Computed values

| compound | symmetry | functional | volume per atom [A^3/atom] |
|---|---|---|---|
| BaZrN2 | P4/nmm | r²SCAN | 18.3 |